Computed values

crystal & space group & system & method & remark & total spin moment per cell [μB] & highest spin moment of any atom [μB] \\
\hline
ordered Si$_{0.5}$Ge$_{0.5}$ & P1 & neutral Ge vacancy (VGe) (site 2 of 5), 30-atom supercell & LAK & doubtful: a label or description may not fit the structure that was computed & 0.313 & 0.239 \\